{"formula": "Ru", "sg": "P6_3/mmc", "case": "ordered substitutional alloy with P occupying 1/16 of the Ru sites, neutral Ru15P cell of symmetry Pm, in tension along [0001], other stresses relaxed", "xc": "DFT-PBEsol", "remark": "not checked against measurements; the cell distorts with no load, and only one orientation of that was followed; earlier instabilities weren't tested; the pure host has one before its peak", "ideal tensile strength (first maximum of the true stress) [GPa]": 33.6, "engineering tensile strain at peak stress [%]": 11, "relative change in theoretical tensile strength σ_th vs. the pure host [%]": -29.6}
{"formula": "PtAl2", "sg": "Fm-3m", "case": "cubic fluorite, constant equitriaxial tension of 2 GPa plus stretching along [111], other σ components relaxed, Δσ and Δε taken from the equitriaxial state", "xc": "RPBE", "remark": "not checked against measurements; in r2SCAN an instability sets in before the peak", "ideal tensile strength (first maximum of the true stress) [GPa]": 13.6, "engineering tensile strain at peak stress [%]": 27.5}
{"formula": "Mo", "sg": "Im-3m", "case": "ordered substitutional alloy with Cd occupying 1/16 of the Mo sites, charge-neutral Mo15Cd cell with Pm-3m symmetry, uniaxial tensile loading along [100], all other stress components relaxed to zero", "xc": "DFT-r2SCAN", "remark": "not checked against measurements; earlier instabilities weren't tested", "ideal tensile strength (first maximum of the true stress) [GPa]": 23.2, "engineering tensile strain at peak stress [%]": 12.5, "relative change in theoretical tensile strength σ_th vs. the pure host [%]": -26.4}